Calculated properties

compound; symmetry; case; method; strain energy per atom [meV per atom]; mean in-plane stress (negative in compression) [GPa]
CaNa₂SSnTe₃; #8; ε_biax = +3% in the (100) plane; PBEsol; 4.428; 0.663
Na2LiRhH6; P-3m1; +1.6% biaxial strain in the (0001) plane; PET-MAD-S 1.6 (machine-learned potential); 1.099; 0.894